1. Ba2PbTiO6 (barium lead titanium oxide) (Fm-3m, cubic): SevenNet-l3i5+D3(BJ) (machine-learned potential) bulk modulus 142 GPa